[r2SCAN meta-GGA] Gd2BiO2 (space group I4/mmm): magnetic moment per atom = 0.0 μ_B/atom
[r²SCAN+U] KCrVF6 (space group #47): theoretical band gap = 0.0 eV
[PBE linear response] Sc2Mn3Rh (space group #166), transition: Curie: Weiss constant θ from linear-response J_ij = -818 K
[r2SCAN meta-GGA] Cs2RbI3 (space group #139): formation energy = -1.8 eV per atom
[r²SCAN+U+rVV10] LiMnF4 (space group C2/c): V/N = 11 Å³/atom
[r²SCAN+U] BeCoO2 (space group P41212): theoretical band gap = 3.1 eV
[r²SCAN+U+rVV10] GaMoO3 (space group #155): formation energy = -2.0 eV per atom
[vdW-DF3-opt2] GeSiTe3 (space group C2/m): theoretical band gap = 0.6 eV